Computed values

Formula & Space group & Method & 300 K resistivity of 8-nm-wide square nanowires from r2SCAN, corrected for spin-orbit interaction where applicable [μΩ-cm] & Electron transport relaxation time τ$_{tr}$ at 300 K (Drude model, r2SCAN, incl. any SOC correction) [fs] & r2SCAN Ziman electron-phonon resistivity at 77 K, SOC-corrected where applicable [μΩ-cm] & Unscreened plasma frequency (r2SCAN, spin-orbit corrected where applicable) [eV] & Temperature coefficient of the phonon-limited resistivity at 300 K [% per K] & Resistivity along the most resistive direction divided by that along the least resistive (r²SCAN, any spin-orbit correction included) \\
\hline
O1 Sc4 Y1 & Cmcm & DFT (r2SCAN) & 85.9 & 8.5 & 18.01 & 2.25 & 0.364 & 2.11 \\